First-principles data

Q: What does r²SCAN+rVV10 give for the band of the C-C stretch of CH3 bonded to C (mixed with the N-C stretch of CH2 bonded to C and N; the lower in wavenumber of 2 such; one mode per cell) at the reacting site before the step (O)2Hf(NEtMe)2* + H2O → (O)2Hf(NEtMe)(OH)* + HNEtMe (earlier: Hf(NEtMe)4 binds at O-H and loses NEtMe as HNEtMe, then the grafted group loses NEtMe as HNEtMe to another O-H) on SiO2 (amorphous, surface OH: 4.1 nm⁻²) (simulation cell of 1.5 nm²) (remark: one small patch, and a learned potential made the glass)?
A: The d_avg of the bonds involved in the stretching mode is 1.525 Å, the longitudinal Cartesian force constant between the bonded atoms is 17.6 eV/Å² and the band composition (share of the assigned motion) is 32 %.